| formula | case | functional | remark | ΔΔE_TS (covered − clean, each vs. gas phase) [eV] |
|---|---|---|---|---|
| reaction Ni(tmeda)Cl2* → Ni(tmeda)Cl* + Cl* on Ni/Si-terminated NiSi(111) precovered with 5.2 Cl per nm² | 1.54 nm² cell, tmeda: tetramethylethylenediamine | rev-vdW-DF2 | this method missed its lab check on clean surfaces' barriers; the layer rearranges into a higher form than its reference, and a lower one may exist; the search may have missed a lower arrangement of the layer; it binds differently on the clean surface | 0.95 |
| reaction Ru(Me-amd)2(CO)2* → Ru(Me-amd)2(CO)* + CO* on Ru(0001) precovered with 5.7 CO per nm² | 1.59 nm² cell, Me-amd: N,N'-dimethylacetamidinate | rev-vdW-DF2 | this method missed its lab check on clean surfaces' barriers; the clean surface was searched harder than the layer | 0.27 |
| the reaction AlCl3* → AlCl2* + Cl* on Al-terminated RuAl(100) precovered with 1.9 tmm per nm² | 1.07 nm² cell, tmm: trimethylenemethane | rev-vdW-DF2 | this method missed its lab check on clean surfaces' barriers; the saddle has no imaginary mode on a rigid slab; the saddle is mainly another motion than the bond's breaking; the clean surface's value is doubtful | 0.46 |
| dissociation of adsorbed CH3CH2OH into adsorbed CH3CHOH and H on Mo(110) with 1.7 preadsorbed ethylbenzene molecules per nm² | 1.75 nm² cell, PhEt: ethylbenzene | r2SCAN+rVV10//rev-vdW-DF2 | the same calculation in rev-vdW-DF2 missed its lab check on clean surfaces' barriers; the search may have missed a lower arrangement of the layer; the clean surface's cell may differ in width | 0.21 |
| N(CH3)2* dissociation into CH3NCH2* and H* on Si-terminated NbSi2(10-12) with 5.9 preadsorbed N atoms per nm² | surface cell area 1.53 nm² | optB88-vdW//rev-vdW-DF2 | the same calculation in rev-vdW-DF2 missed its lab check on clean surfaces' barriers; the layer has a lower arrangement that the search missed; the surface itself rearranges; the barrier may be too low, as DFT didn't follow the whole path | -0.23 |
| reaction AlH3(N(CH3)3)* → AlH3* + N(CH3)3* on Rh(111) precovered with 1.9 acac per nm² | 1.57 nm² cell, acac: acetylacetonate | optB88-vdW//rev-vdW-DF2 | the same calculation in rev-vdW-DF2 missed its lab check on clean surfaces' barriers; the barrier may be too high, as the path starts above the reactants' lowest state; the clean surface was searched harder than the layer; only an estimate, as no saddle converged; the clean surface's cell may differ in width | 1.05 |
| splitting of surface-bound CH3CH(CH3)OH into surface-bound CH3CH(CH3)O and H on the iridium (111) surface already carrying 1.9 cyclopentadienyl ligands per square nanometer | surface cell area 1.61 nm² | rev-vdW-DF2 | this method missed its lab check on clean surfaces' barriers; the layer has a lower arrangement that the search missed; it binds differently on the clean surface; the clean surface's cell may differ in width | 0.06 |
| reaction Al(N(CH3)2)3* → Al(N(CH3)2)2* + N(CH3)2* on Al-terminated θ-CuAl2(001) precovered with 2.2 Me-amd per nm² | 1.83 nm² cell, Me-amd: N,N'-dimethylacetamidinate | r2SCAN+rVV10//rev-vdW-DF2 | the same calculation in rev-vdW-DF2 missed its lab check on clean surfaces' barriers; the layer has a lower arrangement that the search missed; the layer rearranges into a higher form than its reference, and a lower one may exist | 1.06 |
| MoOCl4(ads) → MoCl4(ads) + O(ads) on Si-terminated tetragonal MoSi2(112), CH3-precovered at 6.5 nm⁻² | surface cell area 1.24 nm² | RPBE//rev-vdW-DF2 | the layer has a lower arrangement that the search missed; the saddle has no imaginary mode on a rigid slab; the surface itself rearranges; the layer rearranges into a higher form than its reference, and a lower one may exist; may include a further rebuilding of the surface; the clean surface's value is doubtful | 3.43 |
| fragmentation of adsorbed Si3H8 into adsorbed SiH3SiH2SiH2 and one hydrogen adatom on the Si-terminated (111) face of C54 TiSi2 precovered with iodine at an areal density of 5.9 atoms/nm² | surface cell area 1.36 nm² | optB88-vdW//rev-vdW-DF2 | the same calculation in rev-vdW-DF2 missed its lab check on clean surfaces' barriers; the layer has a lower arrangement that the search missed; the layer rearranges into a higher form than its reference, and a lower one may exist; it binds differently on the clean surface | 0.53 |
| reaction MoCl5* + Si* -> MoCl4* + SiCl* on silicon-terminated Mo3Si(110) precovered with 8.9 Si/nm² | surface cell area 1.35 nm² | optB88-vdW//rev-vdW-DF2 | the same calculation in rev-vdW-DF2 missed its lab check on clean surfaces' barriers | 1.09 |
| reaction Co(iPr-dad)2* → Co(iPr-dad)* + iPr-dad* on Si-terminated CoSi2(111) precovered with 2.0 N(CH3)2 per nm² | 1.49 nm² cell, iPr-dad: 1,4-diisopropyl-1,4-diazabutadiene | rev-vdW-DF2 | this method missed its lab check on clean surfaces' barriers; the barrier may be too high, as the path starts above the reactants' lowest state; DFT didn't follow the whole path; it binds differently on the clean surface | 1.41 |
| Ta(CH3)3Cl2(ads) → Ta(CH3)2Cl2(ads) + CH3(ads) on TaSi2(10-12) (Si termination, Cl precoverage 7.9 nm⁻²) | surface cell area 1.53 nm² | rev-vdW-DF2 | this method missed its lab check on clean surfaces' barriers; the surface itself rearranges; counts from the reactant's rearranged layer; the top may be too high, as its layer is in a higher form than the reactant's; may include a further rebuilding of the surface; DFT didn't follow the whole path; it binds differently on the clean surface | 1.44 |
| H elimination from adsorbed SiHCl3 to adsorbed SiCl3 on Si-terminated PtSi(011) (lattice axes b < a < c) carrying 15.8 preadsorbed Si/nm² | surface cell area 1.58 nm² | RPBE//rev-vdW-DF2 | the saddle has no imaginary mode on a rigid slab; the search may have missed a lower arrangement of the layer; the clean surface was searched harder than the layer; it binds differently on the clean surface | 0.75 |